formula  system  theory  remark  F_max, restoring force on the departing fragment [eV/Å]  height gained by the departing fragment at the maximum pull-back force [Å]
initially bare monoclinic HfO2(-111), then modified (O replaced by 2 F: 5.3 per nm²)  recoil ejection of HfF4 from the surface, kick along the outward normal to the group HfF4 as a whole with ligands that it shared with its neighbours, which has 3 Hf-O, 1 Hf-F and 4 F-Hf bonds to the surface and whose Hf lies 1.86 Å below the highest atom, 1.31 nm² cell at 0 K, one trajectory after a recoil of 15.76 eV, the departing fragment being the kicked atoms with any ligands that hung on them, less any that have broken away  r2SCAN molecular dynamics  may be off, as the trajectory didn't conserve energy well  6.97  0.77
monolayer of MoS2, then modified (S replaced by 2 O: 2.9 per nm²)  recoil ejection of SO from the surface, kick along the outward normal to the group SO as a whole, which has 2 S-O bonds to the surface and whose S lies 0.87 Å below the highest atom, 1.40 nm² cell at 0 K, one trajectory after a recoil of 2.449 eV, the departing fragment being the kicked atoms with any ligands that hung on them, less any that have broken away  r2SCAN molecular dynamics  may be off, as the trajectory didn't conserve energy well  2.18  0.41
clean W(110) surface after addition of 4.7 O/nm²  recoil ejection of WO2 from the surface, kick along the outward normal to the group WO2 as a whole with ligands that it shared with its neighbours, which has 10 W-W and 4 O-W bonds to the surface and whose W lies 1.15 Å below the highest atom, 0.85 nm² cell at 0 K, one trajectory after a recoil of 14.04 eV, the departing fragment being the kicked atoms with any ligands that hung on them, less any that have broken away  r2SCAN molecular dynamics  -  7.92  0.53